First-principles data

When gallium replacing mercury in tetragonal Zn4HgTe5 [I-4] (substituted fraction x = 1/4) is calculated with DFT (LDA) (remark: doubtful: it includes the strain energy of another functional's geometry), the ΔE_sub is 0.31 eV.
We ran SevenNet-0 (machine-learned potential) on fluorine replacing oxygen (site 2 of 6) in trigonal Zn5MgO6 [P3m1] (substituted fraction x = 1/18) and found that its ΔE_sub is 0.23 eV.
We ran PET-OMat-S (machine-learned potential) on cadmium replacing bismuth in hexagonal VBiS4 [P-6m2] (substituted fraction x = 1/4) (remark: doubtful: it includes the strain energy of another functional's geometry) and found that its ΔE_sub is 0.39 eV.
We ran MACE-MPA-0 (machine-learned potential) on boron replacing carbon (site 2 of 3) in hexagonal SnC [P63mc] (substituted fraction x = 1/24) and found that its ΔE_sub is -0.59 eV.
We ran DFT-PBEsol on Pb substituting for Ba in Ba2TiMnO6 [Fm-3m] (1 in 8) (remark: not the ground state; doubtful) and found that its ΔE_sub is 4.19 eV.
We ran DFT-PBE on aluminum replacing silicon in trigonal Ge3Si [P3m1] (substituted fraction x = 1/9) and found that its ΔE_sub is 0.10 eV.
When cadmium replacing indium in hexagonal AlInHf4C2 [P-6m2] (substituted fraction x = 1/4) is calculated with SevenNet-l3i5 (machine-learned potential), the ΔE_sub is 0.53 eV.
We ran SCAN on ruthenium replacing iridium in rhombohedral Bi2AgIrLu2 [R3m] (substituted fraction x = 1/4) (remark: doubtful: it includes the strain energy of another functional's geometry) and found that its ΔE_sub is 0.95 eV.